Simulation summary

Formula & Symmetry & Case & Functional & Remark & Result \\
\hline
SrCa2In2Ge & Cmcm & r2SCAN structure, axes a < b < c & DFT-r2SCAN & - & ballistic conductance per unit area across the (001) plane 0.109 ×10¹⁵ S/m²; ballistic conductance per unit area across the (100) plane 0.380 ×10¹⁵ S/m²; ballistic conductance per unit area across the (010) plane 0.0963 ×10¹⁵ S/m²; ballistic conductance per unit area across the (110) plane 0.357 ×10¹⁵ S/m²; ballistic conductance per unit area across the (101) plane 0.361 ×10¹⁵ S/m²; ballistic conductance per unit area across the (011) plane 0.115 ×10¹⁵ S/m² \\
AlB2-type ScB2 & - & - & DFT-HSE06 & not checked against measurements & ballistic conductance per unit area across the (0001) plane 0.618 ×10¹⁵ S/m²; ballistic conductance per unit area across the (10-10) plane 0.672 ×10¹⁵ S/m²; ballistic conductance per unit area across the (11-20) plane 0.667 ×10¹⁵ S/m²; ballistic conductance per unit area across the (10-11) plane 0.652 ×10¹⁵ S/m²; average Sharvin conductance per unit area over all plane orientations 0.654 ×10¹⁵ S/m² \\
A15 Mo3Al & Pm-3n & - & r2SCAN + spin-orbit coupling & not checked against measurements & ballistic conductance per unit area across the (001) plane 0.561 ×10¹⁵ S/m²; ballistic conductance per unit area across the (110) plane 0.491 ×10¹⁵ S/m²; ballistic conductance per unit area across the (111) plane 0.501 ×10¹⁵ S/m²; average Sharvin conductance per unit area over all plane orientations 0.518 ×10¹⁵ S/m² \\
CsCu4Se3 (cesium copper selenide) & P4/mmm & r²SCAN geometry & r2SCAN + spin-orbit coupling & - & ballistic conductance per unit area across the (001) plane 0.0709 ×10¹⁵ S/m²; ballistic conductance per unit area across the (100) plane 0.273 ×10¹⁵ S/m²; ballistic conductance per unit area across the (110) plane 0.258 ×10¹⁵ S/m²; ballistic conductance per unit area across the (101) plane 0.260 ×10¹⁵ S/m²; ballistic conductance per unit area across the (111) plane 0.252 ×10¹⁵ S/m² \\
BaAl2Si2 & Pnma & r2SCAN structure, axes b < a < c & DFT-HSE06 & its Fermi surface is small, so slight doping could change this greatly & ballistic conductance per unit area across the (111) plane 0.0320 ×10¹⁵ S/m² \\
Ni2Ga3 & P-3m1 & r2SCAN structure & LAK & - & ballistic conductance per unit area across the (0001) plane 0.436 ×10¹⁵ S/m²; ballistic conductance per unit area across the (10-10) plane 0.582 ×10¹⁵ S/m²; ballistic conductance per unit area across the (11-20) plane 0.573 ×10¹⁵ S/m²; ballistic conductance per unit area across the (10-11) plane 0.547 ×10¹⁵ S/m² \\
La4C2Cl5 & Immm & r2SCAN-optimized geometry with lattice parameters a < b < c & DFT-PBEsol & without dispersion, so weakly bound layers or chains may lie too far apart & ballistic conductance per unit area across the (111) plane 0.184 ×10¹⁵ S/m² \\
Th3P4-type La3Se4 & - & r²SCAN geometry & LAK & without dispersion, so weakly bound layers or chains may lie too far apart & ballistic conductance per unit area across the (001) plane 0.280 ×10¹⁵ S/m²; ballistic conductance per unit area across the (110) plane 0.286 ×10¹⁵ S/m²; ballistic conductance per unit area across the (111) plane 0.300 ×10¹⁵ S/m² \\